C$_3$HfNb$_2$ in No. 129, spin-orbit: if heavy; Eliashberg theory (on r2SCAN's linear response, with PBEsol's spin-orbit correction); superconducting critical temperature T$_c$ from the isotropic Eliashberg equations 14.0 K; anisotropic Eliashberg T$_c$ (r2SCAN, with any spin-orbit correction) 15.0 K; dimensionless e-ph coupling constant 0.99; ω$_{log}$ (r2SCAN, with any SOC correction) 22.2 meV; linear specific heat coefficient γ$_{el}$ (r2SCAN, incl. any SOC correction) 8.34 mJ/(mol K²); intrinsic London penetration depth 46 nm